Si(110) surface with its remaining dangling bonds terminated by H, reaction H2S(g) → SH* + H* (dissociative adsorption) at two bonded surface atoms (bare Si and bare Si), 1.25 nm² slab cell / transition-state theory on HSE06-D3(BJ)//r2SCAN+rVV10 with a ωB97M-V cluster correction (remark: r2SCAN+rVV10 missed its lab check on barriers) / log10 of the reaction rate per free site in s⁻¹ from the gas at 1 Torr and 800 °C: 4.3 / log10 of the reaction rate per free site in s⁻¹ from the gas at 1 Torr and 1000 °C: 4.0 / log k (base 10, s⁻¹) referenced to the adsorbed state, T = 400 °C: 10.6 / log k (base 10, s⁻¹) referenced to the adsorbed state, T = 600 °C: 11.1 / log k (base 10, s⁻¹) referenced to the adsorbed state, T = 800 °C: 11.4 / log k (base 10, s⁻¹) referenced to the adsorbed state, T = 1000 °C: 11.6
diamond-cubic germanium [Fd3̄m], diffusion of interstitial bromine, path: the lowest for long-range travel, charge +1 / HSE06 / E_mig: 1.64 eV
AlH₃F(a) → AlH₃(a) + F(a) on the Al-terminated (110) face of Al₃Ti / optB88-vdW//rev-vdW-DF2 (remark: the same calculation in rev-vdW-DF2 missed its lab check) / transition-state energy relative to the adsorbed reactant: 0.40 eV
wurtzite InN [P63mc], interstitial B / r²SCAN / Bader charge of the B atom in charge state +3: 2.18 e
α-cristobalite SiO₂(101) at a hydroxyl coverage of 4.9 nm⁻² (one OH per silanol Si), reaction O-SiH3* + H → O-SiH2* + H2 (hydrogen abstraction by a radical; following O-H* + SiH3(NiPr2) → O-SiH3* + HNiPr2; the grafted Si is bonded to one O of the surface), periodic cell with a 1.63 nm² cross section / RPBE//r2SCAN+rVV10 (remark: not checked against measurements) / E_rxn (non-interacting reactants to non-interacting products): -0.68 eV / ΔE_rxn from separated reactants to products still adsorbed on the surface: -0.65 eV / energy required to desorb the gaseous product: -0.04 eV
Ru at an Nb site in a-Ni₆₀Nb₄₀, averaged over sites / RPBE on r2SCAN geometries (remark: not checked against measurements; a learned potential made the glass; only 2 sites gave a value) / E_sub (vs. bulk Ru and bulk Nb): 0.14 eV
In–W pair (neutral atoms, isolated), lowest-energy electronic solution found, head-on encounter, energy as ECM / scalar-relativistic LDA (remark: not checked against measurements) / closest-approach distance at 300 eV: 0.976 Å / closest-approach distance at 1000 eV: 0.736 Å / closest-approach distance at 3000 eV: 0.542 Å
Si₀.₅Ge₀.₅(100)-2×1 with one H saturating the dangling bond of each dimer atom, etch step (*Ge)(*GeH)(*Si)SiF + HF(g) + H2O(g) → (*GeH)(*Si)SiF2 + *GeH + H2O(g) (HF breaking the Si-Ge back bond, with H2O as the proton's relay), initial coordination shell of Si: F at 1.61 Å, Si at 2.36 Å, two Ge at 2.39 and 2.46 Å, rupture of the 2.39 Å bond, supercell area 1.22 nm² / r2SCAN+rVV10 (remark: one random arrangement of the alloy; the saddle covers only a later part of the step) / change in zero-point energy from the adsorbed reactant to the transition state: -0.09 eV / vibrational zero-point correction to the saddle-point energy relative to the infinitely separated reactants: 0.07 eV